Task: estimate the CCSD(T)//ωB97X-D3(BJ) result for gaseous AlH2(OtBu) (name: (tert-butoxo)dihydridoaluminium) (remark: not checked against measurements; the ion is at best metastable).
Answer: adiabatic electron affinity E_ea 0.11 eV and vertical detachment energy (VDE) of the anion 0.90 eV